First-principles data

* Cl1 In5 S5 (P2$_1$/m), (101) surface plane: r²SCAN surface energy 0.3 J/m²